Computed values

When Sr2TiSnO6 in I4/m is calculated with LAK (remark: doubtful: it includes the strain energy of another functional's geometry), the energy of mixing from SrTiO3 and SrSnO3 in the I4/mcm structure is 5.821 meV/atom.